DFT results

formula & space group & case & method & remark & result \\
\hline
YAl2 & Fd-3m, no. 227 & Al-Y divacancy & DFT (r2SCAN) & this method missed its lab check on diffusion in compounds & effective formation energy (stoichiometric crystal at 300 °C) 3.13 eV \\
InGaZnO4 in the amorphous phase & - & In atom (bonded to 5 O at 2.09 to 2.41 Å), no defects, quench #6 & LAK on r2SCAN geometries & such values missed their lab check, which had only other elements; a learned potential made the glass & quadrupole coupling C_Q of ¹¹⁵In -238 MHz \\
amorphous In-Ga-Zn oxide (In:Ga:Zn = 5:1:6) & - & O atom (bonded to 3 In and 1 Zn; 3.32 Å from the defect) at an O vacancy (charge +2; the missing O was bonded to 2 In and 1 Zn; nearest metals Zn at 2.1 Å, In at 2.4 Å, In at 2.4 Å, Zn at 3.0 Å and In at 3.3 Å) & HSE06 on r2SCAN geometries & such values missed their lab check; a learned potential made the glass; includes a lasting rearrangement of the glass & quadrupole coupling C_Q of ¹⁷O 1.91 MHz \\
cyclo[CCHCHCHCHCH]* + O* → cyclo[CCHCHCCHCH]* + OH* on W(110) & - & - & harmonic transition-state theory on rev-vdW-DF2 & this method missed its lab check on barriers & log10 of the forward rate constant in s⁻¹ (200 °C, per site at unit coverages) -2.7; log10 of the forward rate constant in s⁻¹ (300 °C, per site at unit coverages) 0.0; log10 of the forward rate constant in s⁻¹ (400 °C, per site at unit coverages) 1.9; log10 of the backward rate constant in s⁻¹ (300 °C, per site at unit coverages) 10.1 \\
H atom transfer from adsorbed CHOH to the Si-terminated Mo3Si(110) surface, leaving COH* & - & - & RPBE//rev-vdW-DF2 & - & activation barrier from the adsorbed reactant 0.69 eV \\
one Pt atom filling a single Ir vacancy 3.5 Å beneath the Si-terminated (011) facet of IrSi & - & lattice constants ordered b < a < c & rev-vdW-DF2 & this method missed its lab check on pure metals & substitution energy (Pt taken from solid Pt, Ir returned to solid Ir) -0.31 eV \\
gaseous CuCp(thf)⁻ & - & doublet, in loosely held pieces, anion of: (cyclopentadienyl)(tetrahydrofuran)copper & ωB97X-D3(BJ) & the ion is at best metastable & shortest Cu-C distance 2.220 Å; Cu-O distance 5.806 Å \\
amorphous 1:1:4 indium-gallium-zinc oxide & - & Zn atom (bonded to 4 O at 1.90 to 2.10 Å) (the lower in coupling of 2 such), no defects, quench #2 & LAK on r2SCAN geometries & such values missed their lab check; a learned potential made the glass; the sign means little, as η is near 1 & quadrupole coupling C_Q of ⁶⁷Zn -22.7 MHz \\
2-electron reduction of [Sn(OH)3(H2O)3]⁺ to [Sn(OH)3]⁻ and 3 H2O in aqueous solution & - & - & LC-ωPBE-D3(BJ)/SMD//B3LYP-D4 with no outer waters and a literature proton hydration energy & the same calculation in ωB97M-V/SMD missed its lab check; the method's mean absolute error on like measurements is 0.44 V & standard reduction potential vs SHE -0.08 V \\
the gas-phase protolysis RhH(CO)4 + N2H4 → Rh(NH2NH)(CO)4 + H2 & - & - & PBE0-D3(BJ)//ωB97X-D3(BJ) & the same calculation in ωB97M-V missed its lab check on transition metals' reaction enthalpies; a species has a lower, rearranged form & reaction enthalpy at 298 K 99.7 kJ/mol \\
gas-phase oxidative addition CuCp + Si2H6 → Cu(SiH3)2Cp & - & - & PBE0-D3(BJ)//ωB97X-D3(BJ) & the same calculation in ωB97M-V missed its lab check on transition metals' reaction enthalpies; the bond is only partly broken in the product & reaction enthalpy at 298 K -122.7 kJ/mol \\
gaseous Zr(OtBu)2⁺ & - & doublet, cation of: bis(tert-butoxo)zirconium & ωB97X-D3(BJ) & - & zero-point energy 6.888 eV \\
ordered GeSe0.75S0.25 & P-1, no. 2 & chlorine on the selenium site (Cl_Se), alloy with ordered site occupancy, 2i crystallographic site with 3 adjacent germanium atoms, 2.56 Å away on average & r2SCAN+rVV10 & - & Bader charge of the Cl atom (defect charge +1) -0.61 e; Bader charge of the Cl atom (defect charge -1) -0.64 e \\
parallel bilayer of BN in Ab Ab stacking & - & compressive normal stress of 0.5 GPa across the layers, letters run bottom to top, capital letters denote anions & rev-vdW-DF2 & not checked against measurements; sensitive to the choice of valence shells & energy (enthalpy) relative to Ab Bc stacking 30.67 meV per unit cell; interlayer spacing between the facing atomic planes 3.506 Å \\
amorphous In-Ga-Zn oxide (In:Ga:Zn = 2:1:1) & - & O atom (bonded to 1 In, 1 Ga and 1 Zn; 2.61 Å from the defect) at an O vacancy holding two H (charge 0; as two H on metals; the missing O was bonded to 2 Ga and 1 Zn; nearest metals Ga at 1.9 Å, Zn at 1.9 Å, Ga at 2.2 Å, Ga at 2.8 Å and In at 3.6 Å) & DFT (r2SCAN) & not checked against measurements; a learned potential made the glass; includes a lasting rearrangement of the glass; with the core hole its sign may differ & initial-state O 1s binding-energy shift (relative to its element's mean in the defect-free film) 0.15 eV; initial-state O 1s binding-energy shift (relative to the same atom without the defect) -0.24 eV \\
F at the symmetric [1-100] tilt grain boundary with (11-22) boundary plane in hcp Ru & - & 1 solute atom per 0.95 nm² & DFT (PBEsol) & only its sign in r2SCAN was checked against measurements & Rice-Wang change in the work of separation per solute atom (negative if embrittling) (solute at its most stable site on either fracture surface) -4.86 eV \\
Al13Rh4 & C2/m, no. 12 & - & rev-vdW-DF2 & - & volume 15.7 Å³ per atom \\
gaseous PtMe & - & name: methylplatinum & ωB97M-V//ωB97X-D3(BJ) & not checked against measurements; spin-contaminated; lacks the spin-orbit correction & adiabatic ionization energy 8.70 eV \\
ordered Ge0.25Si0.75 & P-4m2, no. 115 & silver on the silicon site (Ag_Si), ordered alloy, 2g site coordinated by 2 Si and 2 Ge (mean distance 2.38 Å), elemental reservoirs & hybrid DFT (HSE06) & not checked against measurements & formation energy with Fermi level in mid gap 2.88 eV; most stable charge with Fermi level in mid gap 0.00 e; formation energy with Fermi level at valence band top (charge +1) 2.63 eV; formation energy with Fermi level at valence band top (charge 0) 2.88 eV; formation energy with Fermi level at valence band top (charge -1) 3.45 eV \\
wurtzite GaN doped with Sc (50% of all cation sites), with the dopants restricted to alternating c-planes & - & Ga24Sc24N48 supercell, zero stress, monodomain & DFT (r2SCAN) & not checked against measurements & elastic constant C11 267 GPa; elastic constant C12 120 GPa; elastic constant C13 119 GPa; elastic constant C33 209 GPa; elastic constant C44 58 GPa \\
rutile TiO2 with 2 Ti replaced by La and 1 oxygen vacancy in a supercell of 8 formula units & - & epitaxial (110) film at a biaxial strain of +2%, most stable of the arrangements tested, P1 structure & DFT (PBEsol) & not checked against measurements; the rutile cell is partly reconstructed; for one orientation of the dopants & lowest zone-center optical phonon (23-atom cell, no LO-TO splitting) 74 cm-1; highest zone-center optical phonon (23-atom cell, no LO-TO splitting) 834 cm-1 \\
HfSiO4 glass & - & reaction Si-O + H2O → Si-OH + H-O of one molecule with one Si-O bond, one typical bond, r(Si–O) = 1.61 Å, CN(attacked Si) = 4 O, CN(leaving O) = 1 Si + 2 Hf, θ at O = 96°, 159° relative to the bond & PBE0-D3(BJ) on r2SCAN+rVV10 geometries & barely checked against measurements; a learned potential made the glass; other bonds change too; probably about 0.2 eV too low, to judge by coupled cluster on molecules; the search is unsure in glasses with a metal; the attacked bond doesn't fully break & transition-state energy (relative to the free gas and the empty glass) 1.32 eV \\
CH3CNHCH2* → CH3CNCH2* + H* on Ni/Si-terminated NiSi(111) & - & - & rev-vdW-DF2 & - & N-H distance in the transition state (breaking bond) 1.38 Å; magnitude of the transition state's imaginary frequency (rigid slab) 1079 cm-1; net Bader charge on the adsorbate in the transition state -1.88 e; zero-point correction to the forward barrier -0.18 eV \\
GaN & - & fluorine–phosphorus defect pair (F_i–P_N), charge 0, spin 1/2, about Cs symmetry, nucleus: P with 1 F at 2.07 Å and 4 Ga at 2.25 to 2.35 Å, part of the defect and with the most spin & r2SCAN on HSE06 geometries & this charge is never the stable one & net spin on the atom (in its Voronoi cell) 0.382 electrons \\